Simulation summary

HSE06 gives cubic Ta6SnAu in Pm-3, #200 a theoretical band-gap energy of 0.0 eV.
SOGGA gives Al at the Mo position in hexagonal Mo2Ga2C in P63/mmc, #194 (8.33% Al doping) a DOS near E_F (about ±0.4 eV) of 0.422 states/eV per atom.
As measured, YN (Fm-3m) has a band gap of 1.5 eV. HSE06 gives B1 YN a theoretical widest gap in the density of states around E_F of 1.107 eV and a theoretical energy separation between the highest filled and lowest empty states of 1.107 eV.
r2SCAN predicts that the (110) surface of FeSi2 in Fm-3m (9.4 Å film) has a surface energy σ of 1.7 J m-2.
HISS gives the (11-20) surface of Au2AgZn in R-3m (13.1 Å film) (remark: doubtful: it includes the strain energy of another functional's geometry) a surface energy σ of 1.0 J m-2.
WC gives a (10-10)-oriented trigonal Cd2ZnSe3 surface in P31m, #157 (12.6 Å slab) (remark: doubtful: it includes the strain energy of another functional's geometry) a surface energy σ of 0.4 J m-2.
PBEsol gives monoclinic Na2Li2ZrSO3 in Cm, #8 (remark: doubtful) a hole eff. mass (directional harmonic avg.) of 0.761 m₀.
r2SCAN gives the (0001) surface of Mg3YSc3 in P63/m (13.1 Å film) a surface energy σ of 1.1 J m-2.
r2SCAN+rVV10 gives Al at the Mg position (site 1 of 3) in tetragonal SrMg6Ga2 in P4/mmm, #123 (1 out of 24) a DOS near E_F (about ±0.4 eV) of 0.359 states/eV per atom.
r2SCAN gives orthorhombic In2Al2PSb3 in Cmm2, #35 a v_t (polycrystal) of 2.494 km s⁻¹ and a Debye temperature from elastic constants of 267.0 K.
optB88-vdW predicts that Ag substituting for Cu in Ca4Cu in Cc (1 in 6) has a DOS near E_F (about ±0.4 eV) of 0.948 states/eV per atom.
r2SCAN gives a neutral Y-site vacancy (site 1 of 2) in orthorhombic Y2Sc3InN6 in Pmm2, #25 (24-atom supercell, referenced to the pure elements) an energy of formation of 9.8 eV.